## non-crystalline InGaZnO4, O atom (bonded to 1 In and 2 Ga; 3.39 Å from the defect) at an O vacancy (charge 0; the missing O was bonded to 2 In and 1 Ga; nearest metals Ga at 1.7 Å, In at 1.9 Å, In at 2.7 Å, In at 3.5 Å and In at 3.6 Å)
HSE06 on r2SCAN geometries results
remark: such values missed their lab check; a learned potential made the glass
¹⁷O quadrupolar coupling constant C_Q: 5.71 MHz